First-principles data

## gas-to-solid reaction forming one Mo(s) from MoF5(g) and 5/4 N2H4(g), with 5/4 N2(g) and 5 HF(g) as by-products
rev-vdW-DF2 results
remark: this method missed its lab check, putting depositions too far uphill
electronic reaction energy: 0.36 eV
reaction free energy with each gas at 1 bar (200 °C): -2.36 eV
reaction free energy with each gas at 1 bar (300 °C): -2.87 eV
reaction free energy with each gas at 1 bar (400 °C): -3.38 eV

## formation of solid Ru and gaseous 2 C2H2 + 13/3 CO + 7/3 H2 from gas-phase Ru(CH2CHCHCH2)(CO)3 + 4/3 HCHO
optB88-vdW//rev-vdW-DF2 results
remark: this method missed its lab check, putting depositions too far uphill
electronic reaction energy: 7.33 eV
reaction free energy with each gas at 1 bar (200 °C): 2.28 eV
reaction free energy with each gas at 1 bar (300 °C): 1.38 eV
reaction free energy with each gas at 1 bar (400 °C): 0.49 eV